Calculated properties

Task: estimate the LAK on r2SCAN geometries result for a Zn atom (with a share of the trapped electrons; neighbours O at 1.98, 2.01 and 2.08 Å; nearest metal Ga at 2.50 Å; 1.42 Å from the defect) at an O vacancy holding one H (charge -1; as H on metal; the missing O was bonded to 2 Ga and 1 Zn; nearest metals Zn at 1.4 Å, Ga at 1.4 Å, Ga at 2.0 Å, Zn at 3.4 Å and Zn at 3.7 Å) in a-InGaZnO₄ cooled at a rate of 3 × 10¹² K/s (remark: such values missed their lab check; a learned potential made the glass; it may ionize in a larger cell; metals trap two of the electrons, and in HSE06 such forms are almost never as stable as charge +1).
Answer: nuclear quadrupole coupling constant C_Q of ⁶⁷Zn -14.2 MHz and quadrupole asymmetry parameter η 0.21